Calculated properties

| compound | symmetry | system | theory | Au quadrupole splitting [mm/s] | electric field gradient V$_{zz}$ at Au [×10²¹ V/m²] | η$_{Q}$(Au) |
|---|---|---|---|---|---|---|
| monoclinic Sc$_{3}$Au$_{2}$Ga$_{4}$ | C2/m, no. 12 | 197Au Mössbauer resonance | DFT (r2SCAN) | 3.65 | 34.2 | 0.17 |